compound; system; theory; mean B–N distance (defect B to 2 N neighbours) [Å]; mean Be–N distance (defect Be to 2 N neighbours) [Å]
AlN (aluminum nitride); beryllium at the aluminum position paired with boron at the aluminum position, q = -1, point group C1; PBEsol at r2SCAN's lattice; 1.641; 1.792